{"compound": "GaAs (F-43m) at 6.25% Hf occupancy of the Ga site (1.4×10²¹ Hf atoms per cm³)", "system": "neutral dopants in a periodic supercell, undoped r2SCAN lattice parameters, without SOC", "method": "HSE06 on r2SCAN geometries", "remark": "not checked against measurements", "mean energy of the fifth-lowest majority-spin Hf d level in the conduction band (above the valence band edge) [eV]": 4.47, "bottom of the fifth-lowest majority-spin Hf d level in the conduction band (above the valence band edge) [eV]": 4.22, "top of the fifth-lowest majority-spin Hf d level in the conduction band (above the valence band edge) [eV]": 4.71, "filling of the fifth-lowest majority-spin Hf d level in the conduction band [%]": 0.0, "share on Hf of the fifth-lowest majority-spin Hf d level in the conduction band [%]": 34}